According to HSE12+SOC, Sc5PdGa4 (P4/mmm) has a cell volume per atom of 18.6 Å3/atom.
At the DFT-r2SCAN level, Sc3Hf2TaRu6 (Cmmm) shows a compression modulus of 189 GPa.
At the DFT-r2SCAN level, Hf5ZrSe3 (R3) (on the lattice of Hf5ZrS3) shows a nearest-neighbor distance averaged over all atoms of 2.642 Å and an average distance from the Se site to its 6 nearest neighbors of 2.646 Å.
At the DFT (LDA) level, Sc2Ru3Co (R-3m) shows a calculated VBM–CBM gap of 0.00 eV.
At the DFT-r2SCAN level, tetragonal Mg2HgZn2S5 (I-4m2) (on the lattice of Mg2HgZn2Se5) shows a directionally averaged hole effective mass (harmonic mean) of 0.609 m_0.
According to PET-MAD-S 1.6 (machine-learned potential), monoclinic Bi2ScS4I (C2/m) has an E_form of -1.04 eV per atom.
According to DFT-PBEsol, orthorhombic Cu3AsTe4 (Pmn2_1) (-1.5% biaxial strain in the (001) plane) has a cell volume per atom of 25.4 Å3/atom.
According to PET-MAD-S 1.6+D3(BJ) (machine-learned potential), tetragonal AuIn3P2Te2 (P-4m2) (remark: without LO-TO splitting) has a maximum zone-center phonon frequency (no LO-TO splitting) of 306 cm-1.
According to DFT-PBEsol, Zr8CuNiGa2 (P422) has a DOS near EF (about ±0.4 eV) of 1.214 states/eV per atom.
According to DD-RSH-CAM, monoclinic YAgSe2 (C2/m) (on the lattice of YAgS2) has a calculated lowest direct band-gap energy E_dir of 2.442 eV.
According to vdW-DF-cx, C16H14IN3Se2 (P1) (remark: doubtful) has a directionally averaged hole effective mass (harmonic mean) of 4.118 m_0.
According to WC, tetragonal Pb2CdSnS4 (P4mm) (+1% biaxial strain in the (001) plane) has a strain energy of 2.296 meV atom⁻¹ and a ⟨σ∥⟩ (tension positive) of 1.541 GPa.
At the MACE-MPA-0 (machine-learned potential) level, tetragonal Mn2RhAuSb2 (P-4m2) shows a compression modulus of 95 GPa.
At the DFT-r2SCAN level, 21R-SiC (R3m) (+4.5% shear strain between [1-100] and [11-20]) shows a nearest-neighbor distance averaged over all atoms of 1.869 Å, a shortest Si nearest-neighbour distance of 1.868 Å and a distance from silicon to the furthest atom in its first coordination sphere of 1.904 Å.
At the DFT-PBEsol level, monoclinic FeS2I (C2/m) shows a net magnetization of 0.00 μ_B/atom.
According to DFT-PBEsol, rhombohedral Hg3Cd2Te5 (R-3m) has a calculated VBM–CBM gap of 0.00 eV.
At the LAK level, trigonal TiSi3TaC5 (P3m1) (remark: doubtful: it includes the strain energy of another functional's geometry) shows an E_form of -0.16 eV per atom.
According to DFT-HSE06, orthorhombic MgCd2Hg2Te5 (Imm2) has a distance from magnesium to the furthest atom in its first coordination sphere of 2.800 Å.
According to LAK, chalcopyrite MgSiP2 (-4.5% uniaxial strain along [110]) has a directionally averaged hole effective mass (harmonic mean) of 0.495 m_0.
At the DFT-HSE06 level, rhombohedral NaScAg2Cl6 (R3) shows a calculated lowest direct band-gap energy E_dir of 4.595 eV.
According to HSE06+D3, C6H14O5 (C2) (at 3 GPa) has a cell volume per atom of 6.7 Å3/atom.
At the RPA@r2SCAN level, monoclinic SrSn2 (C2/m) (remark: doubtful: it includes the strain energy of another functional's geometry) shows an E_form of -0.57 eV per atom.
According to PET-OMat-S+D3(BJ) (machine-learned potential), CSe2 (Pnma) (remark: without LO-TO splitting) has a maximum zone-center phonon frequency (no LO-TO splitting) of 1296 cm-1.
At the DFT-PBEsol level, orthorhombic UCo2Si2 (Fmmm) (+3% biaxial strain in the (001) plane) shows a distance from silicon to the furthest atom in its first coordination sphere of 2.348 Å and a relative change in the (001) interplanar spacing of -3.341 %.